Crystal	Symmetry	System	Functional	Static dielectric constant	experiment
Ba2LaTaO6	R-3	-3% biaxial strain in the (0001) plane, other dimensions held	PBEsol	54	unstrained Ba2LaTaO6 (phase not stated): static permittivity 37.1 (ceramic, microwave frequency)
LaScIn2O6	R-3	-	PBEsol	16	-